formula, theory, remark, result
a-Fe74B13Co7Nb6, r²SCAN, a learned potential made the glass, mass density (ρ) 7.66 g/cc
amorphous Co87Nb13, r²SCAN, a learned potential made the glass, mass density (ρ) 8.911 g/cc; ⟨CN⟩ 12.55; average bond length 2.567 Å; energy of formation 0.089 eV per atom
melt-quenched amorphous Si0.81Sr0.19O0.62N0.79, r2SCAN+rVV10, a learned potential made the glass, mass density (ρ) 3.171 g/cc; E 128.476 GPa; mean cation coordination number 4.512; average bond length 1.977 Å; energy of formation -1.948 eV per atom
melt-quenched amorphous Te77Ge15Ga8, a learned potential, -, mass density (ρ) 5.384 g/cc; atomic number density ρ0 28.263 atoms/nm³; ⟨r⟩ 2.657
a-Zr30Ta28Ca27Ti15, r²SCAN, a learned potential made the glass, mass density (ρ) 6.208 g/cc; ⟨CN⟩ 12.15; average bond length 3.267 Å; energy of formation 0.279 eV per atom
a-Co82Ta18, r²SCAN, a learned potential made the glass; some cells are partly ordered, mass density (ρ) 11.1 g/cc
melt-quenched amorphous Ta2O5-HfO2-TiO2 (molar ratio 70.9:18.8:10.3), r2SCAN+rVV10, a learned potential made the glass, mass density (ρ) 7.460 g/cc; E 98.632 GPa; mean cation coordination number 5.724; average bond length 1.977 Å; energy of formation -3.102 eV per atom
amorphous Fe71B29, r²SCAN, a learned potential made the glass, mass density (ρ) 7.178 g/cc; ⟨CN⟩ 12.055; average bond length 2.414 Å; energy of formation -0.023 eV per atom